Q: What does r2SCAN give for V_O with added F near the a-ZrO$_2$/a-Al$_2$O$_3$ interface (at a depth of 0.6 Å in amorphous ZrO$_2$ from interface 1) (remark: one site in one model; shallow levels aren't counted)?
A: The stable charge across the gap of amorphous ZrO2 is 1 e.